Simulation summary

Crystal; System; Functional; Remark; Result
GaN (P63mc) with Ge on 1.39% of the N sites (6.1×10²⁰ cm⁻³); periodic array of neutral dopants, at the undoped r2SCAN lattice, no spin-orbit coupling; TASK on r2SCAN geometries; not checked against measurements; "shift on doping of the lowest level into which the valence band edge splits (majority spin) -0.069 eV; spectral weight of the lowest level into which the valence band edge splits (majority spin) 77 %; shift on doping of the second-lowest level into which the valence band edge splits (majority spin) 0.805 eV; spectral weight of the second-lowest level into which the valence band edge splits (majority spin) 14 %"
amorphous indium gallium zinc oxide with an atomic ratio of In:Ga:Zn = 1:3:2; "Ga atom (bonded to 4 O; 3.65 Å from the defect) at interstitial H (charge -1; as a hydroxyl; nearest metals Ga at 2.4 Å, Zn at 2.5 Å, Zn at 2.5 Å, Zn at 2.7 Å and Ga at 2.7 Å)"; HSE06 on r2SCAN geometries; "such values missed their lab check; a learned potential made the glass; metals trap two of the electrons, and in HSE06 such forms are almost never as stable as charge +1; includes a lasting rearrangement of the glass"; quadrupole coupling C_Q of ⁷¹Ga 13.3 MHz
SiIN(CH3)2/NbSi2(10-12) (Si-terminated); -; rev-vdW-DF2; this method missed its lab check; formation energy (against CH4(g), NH3(g), SiH4(g), HI(g) and H2(g)) -0.87 eV
amorphous indium gallium zinc oxide with an atomic ratio of In:Ga:Zn = 1:3:6; "O atom (bonded to 1 In and 2 Zn; 3.65 Å from the defect) at an O vacancy (charge +2; the missing O was bonded to 2 In, 1 Ga and 1 Zn; nearest metals In at 2.0 Å, Zn at 2.2 Å, Ga at 2.3 Å, In at 2.7 Å and Zn at 3.3 Å)"; HSE06 on r2SCAN geometries; "such values missed their lab check; a learned potential made the glass; includes a lasting rearrangement of the glass"; quadrupole coupling C_Q of ¹⁷O 4.73 MHz
amorphous Ga2O3; O atom (bonded to 3 Ga at 1.91 to 2.04 Å), defect-free, quenched sample 4; r2SCAN meta-GGA; "such values missed their lab check; a learned potential made the glass"; "quadrupole coupling C_Q of ¹⁷O 4.39 MHz; field-gradient asymmetry η 0.41"
reaction MoOBr4(g) + e⁻ → MoBr4⁺(g) + O(g) + 2e⁻; -; r2SCAN-D4//ωB97X-D3(BJ); not checked against measurements; thermochemical threshold energy at 0 K 13.10 eV
amorphous indium gallium zinc oxide with an atomic ratio of In:Ga:Zn = 4:1:1; "O atom (bonded to 3 In and 1 Zn; 3.67 Å from the defect) at interstitial H (charge -1; as a hydroxyl; nearest metals In at 2.4 Å, Zn at 2.6 Å, In at 2.8 Å, In at 2.8 Å and In at 3.1 Å)"; r2SCAN meta-GGA; "not checked against measurements; a learned potential made the glass; metals trap two of the electrons, and in HSE06 such forms are almost never as stable as charge +1; includes a lasting rearrangement of the glass; without the cell's charged background, about 0.2 eV higher per unit of positive charge; with the core hole its sign may differ"; "initial-state O 1s binding-energy shift (relative to its element's mean in the defect-free film) -0.16 eV; initial-state O 1s binding-energy shift (relative to the same atom without the defect) -0.27 eV"
gas-phase dissociation V(vinyl)Cl3⁻ → V(vinyl)Cl2⁻ (rearranged) + Cl; -; ωB97M-V//ωB97X-D3(BJ); "not checked against measurements; unsure, as CCSD(T) disagrees"; dissociation energy at 0 K 4.37 eV